Crystal & Theory & Remark & Result \\
\hline
Cmcm YSi(010) on Fddd TiSi2(010), fit 3 & r2SCAN+rVV10 & - & separation work 2.11 J m-2; shortest interfacial contact distance 2.34 Å; contact potential difference -1.91 eV \\
Al (110)/Pd$_{7}$Se$_{2}$ (001) interface & r2SCAN+rVV10 & - & separation work 3.95 J m-2; shortest interfacial contact distance 2.35 Å; contact potential difference -0.775 eV \\
P-3m1 Sb2Te(0001) on Fd-3m LiGa(111) & r2SCAN+rVV10 & - & separation work 0.643 J m-2; shortest interfacial contact distance 2.86 Å; contact potential difference 1.35 eV \\
Na (110)/Nd (0001) interface & r2SCAN+rVV10 & - & separation work 0.982 J m-2; shortest interfacial contact distance 3.50 Å; contact potential difference -0.402 eV \\
Pnma MoO3(100) on P-4m2 AlGaAs2(100) [zincblende (110)] & r2SCAN+rVV10 & - & separation work 0.818 J m-2; shortest interfacial contact distance 1.79 Å; interfacial dipole 1.17 eV \\
AlAs (110)/rhombohedral MoS$_{2}$ (0001) interface & r2SCAN+rVV10 & - & separation work 0.254 J m-2; shortest interfacial contact distance 3.45 Å; interfacial dipole -0.114 eV \\
RuTe$_{2}$ (100)/tetragonal BaTiO$_{3}$ (100) interface & r2SCAN+rVV10 & - & separation work 0.474 J m-2; shortest interfacial contact distance 2.91 Å; interfacial dipole -0.284 eV \\
F-43m GaP(110) on Amm2 BaTiO3(100), fit 2 & r2SCAN+rVV10 & - & separation work 0.738 J m-2; shortest interfacial contact distance 1.91 Å; interfacial dipole 1.16 eV \\
Ag$_{2}$BaSnS$_{4}$ (001)/CaWO$_{4}$ (112) interface & r2SCAN+rVV10 & - & separation work 0.781 J m-2; shortest interfacial contact distance 2.70 Å; interfacial dipole 0.264 eV \\
GaAs (110)/Ba$_{2}$ZrO$_{4}$ (001) interface & r2SCAN+rVV10 & - & separation work 0.572 J m-2; shortest interfacial contact distance 1.85 Å; interfacial dipole 2.45 eV \\
R-3m PdCoO2(0001) on Fd-3m LaRh2(111) & r2SCAN+rVV10 & - & separation work 4.30 J m-2; shortest interfacial contact distance 2.03 Å; contact potential difference 4.91 eV \\
R3m MoS2(0001) on P42/mnm TiO2(101) & r2SCAN+rVV10 & - & separation work 0.377 J m-2; shortest interfacial contact distance 2.99 Å; interfacial dipole -0.174 eV \\
AlP (110)/La$_{3}$TaO$_{7}$ (001) interface & r2SCAN+rVV10 & - & separation work 1.80 J m-2; shortest interfacial contact distance 1.81 Å; interfacial dipole 2.25 eV \\
I4/mmm Gd2BiO2(103) on Im-3m K(110) & r2SCAN+rVV10 & - & separation work 0.651 J m-2; shortest interfacial contact distance 2.63 Å; contact potential difference 1.37 eV \\
BaO$_{2}$ (001)/MgGeAs$_{2}$ (001) interface & r2SCAN+rVV10 & - & separation work 0.960 J m-2; shortest interfacial contact distance 1.77 Å; interfacial dipole -0.557 eV \\
V$_{2}$B$_{3}$ (010)/Ta$_{4}$N$_{5}$ (001) interface & r2SCAN+rVV10 & - & separation work 6.15 J m-2; shortest interfacial contact distance 2.00 Å; contact potential difference 1.19 eV \\
Pb (111)/PbF$_{2}$ (111) (fluorite structure) interface & r2SCAN+rVV10 & this method failed a lab check: a work of adhesion's change between two substrates & ideal work of separation (W$_{sep}$) 0.370 J m-2; work of adhesion W$_{ad}$ (at most 2γ_metal) 0.375 J m-2; Young contact angle θ$_{Y}$ 101 ° \\
HfSe$_{2}$ (0001)/Ta$_{3}$N$_{5}$ (001) interface & r2SCAN+rVV10 & - & separation work 0.457 J m-2; shortest interfacial contact distance 2.95 Å; interfacial dipole -0.0103 eV \\
Ba$_{3}$Nb$_{2}$O$_{8}$ (01$\bar{1}$2)/Sr$_{3}$Ti$_{2}$O$_{7}$ (001) interface & r2SCAN+rVV10 & - & separation work 0.709 J m-2; shortest interfacial contact distance 2.43 Å; interfacial dipole 0.0129 eV \\
TiN (100)/PtS$_{2}$ (0001) interface & r2SCAN+rVV10 & this method failed a lab check: work of separation & separation work 1.12 J m-2 \\
ScCl$_{3}$ (0001)/ZnO (0001)A interface & r2SCAN+rVV10 & - & separation work 1.22 J m-2; shortest interfacial contact distance 1.96 Å; interfacial dipole 1.07 eV \\
I-43m Li3NbO4(110) on Pnma LaYO3(100) & r2SCAN+rVV10 & - & separation work 1.02 J m-2; shortest interfacial contact distance 1.82 Å; interfacial dipole -0.322 eV \\
RbCl (110)/SrTiO$_{3}$ (110) interface & r2SCAN+rVV10 & - & separation work 0.631 J m-2; shortest interfacial contact distance 2.68 Å; interfacial dipole -0.875 eV \\
P63/mmc MoSe2(0001) on Pna21 MgGeN2(010) & r2SCAN+rVV10 & - & separation work 0.365 J m-2; shortest interfacial contact distance 2.97 Å; interfacial dipole -0.0230 eV \\